First-principles data

Ba$_3$Zr$_2$S$_7$ [#11] by r2SCAN+rVV10 -> inverse effective permittivity 1/ε(∞) − 1/ε(0) for cooling by polar phonon emission 0.1117